crystal, functional, remark, result
"Si0.9375Ge0.0625/Si0.28125Ge0.71875 heterojunction, (110) orientation, at the in-plane lattice constant of Si", HSE06 + SOC, -, conduction-band edge of Si0.28125Ge0.71875 above that of Si0.9375Ge0.0625 0.108 eV; valence-band edge of Si0.9375Ge0.0625 above that of Si0.28125Ge0.71875 -0.707 eV; calculated band gap Eg of Si0.9375Ge0.0625 1.07 eV; calculated band gap Eg of Si0.28125Ge0.71875 0.469 eV
I4/mmm Ba3In2O6(001) on P-421m BaTe3(001), r2SCAN+rVV10 with HSE06 band edges, -, valence-band edge of Ba3In2O6 above that of BaTe3 0.0349 eV; conduction-band edge of Ba3In2O6 above that of BaTe3 0.768 eV
"P-3m1 Ho2O2Se(01-11) on Fd-3m Si(110), fit 3", r2SCAN+rVV10 with HSE06 band edges, 4f levels left out, valence-band edge of Ho2O2Se above that of Si -1.39 eV; conduction-band edge of Ho2O2Se above that of Si 0.459 eV
cubic BaO (100) on top of cubic BeS (100), r2SCAN+rVV10 with HSE06 band edges, -, valence-band edge of BaO above that of BeS 0.840 eV; conduction-band edge of BaO above that of BeS -0.0122 eV
"hexagonal Nb3Te4 (10-10) on a rhombohedral perovskite PrAlO3 (11-20) substrate, lattice match 2", r2SCAN+rVV10, this method failed a lab check: work of separation, work of separation W_sep 1.40 J/m²
"P-6m2 NbN(10-10) on I-42d CuPN2(101), fit 2", r2SCAN+rVV10, this method failed a lab check: work of separation, work of separation W_sep 1.64 J/m²
CoSi on GaSb(110), r2SCAN with HSE06 band edges, this method failed a lab check: a barrier's change between two contacts on one III–V crystal; this method failed a lab check: a barrier's change between two nitrides or other such compounds on Si or Ge, electron injection barrier 0.251 eV; hole injection barrier 0.286 eV
orthorhombic CrSBr (001) on a tetragonal MnF2 (100) substrate, r2SCAN+rVV10, -, work of separation W_sep 0.164 J/m²; smallest cross-interface atomic separation 3.11 Å; interfacial dipole shift -0.183 eV